[PBE+D3(BJ)] CuTe2Cl [P21/c], sheet, 1 layer: mean nearest-neighbor separation = 2.434 Å, z_max − z_min of the atomic positions = 2.904 Å, lattice parameter a = 5.002 Å, lattice parameter b = 8.034 Å
[PBEsol] TiAu2(001) [I4/mmm], 4.2 Å film: mean nearest-neighbor separation = 2.794 Å, film thickness t from the outermost nuclear positions = 2.815 Å, minimum atomic pair distance r_min = 2.794 Å
[PBEsol] Ni2GaBi(010) [Pmc21], 12.0 Å film: mean nearest-neighbor separation = 2.427 Å, film thickness t from the outermost nuclear positions = 10.62 Å, minimum atomic pair distance r_min = 2.366 Å
[PBEsol] rock-salt zirconium monocarbide(001) [Fm-3m], 18.7 Å film: mean nearest-neighbor separation = 2.297 Å, film thickness t from the outermost nuclear positions = 16.33 Å, minimum atomic pair distance r_min = 2.227 Å
[PBEsol] Li2PdO2(010) [Immm], 7.6 Å film: mean nearest-neighbor separation = 1.927 Å, film thickness t from the outermost nuclear positions = 5.654 Å, minimum atomic pair distance r_min = 1.885 Å
[PBE+D3(BJ)] W2S3Se [Pmc21], two-dimensional (2D) nanosheet, 2 layers: mean nearest-neighbor separation = 2.428 Å, z_max − z_min of the atomic positions = 9.504 Å, average layer-to-layer distance = 6.193 Å
[PBEsol] Pt2GeSi(100) [Pmn21], 7.3 Å film: mean nearest-neighbor separation = 2.403 Å, film thickness t from the outermost nuclear positions = 5.833 Å, minimum atomic pair distance r_min = 2.340 Å
[PBE] InAl2AsSb2(11-20) [P3m1], 6.6 Å film: mean nearest-neighbor separation = 2.630 Å, film thickness t from the outermost nuclear positions = 5.314 Å, minimum atomic pair distance r_min = 2.485 Å